Simulation summary

| Crystal | Method | Remark | Defect formation energy at the boundary minus that of the same defect in bulk CoSi₂ [eV] |
|---|---|---|---|
| diffusion of the interstitial F along the Σ11 (113)[1-10] symmetric tilt grain boundary in fluorite CoSi2 | GGA-PBEsol | not checked against measurements; some host atoms leave their sites in the lowest form; not relaxed in its magnetic state | -1.75 |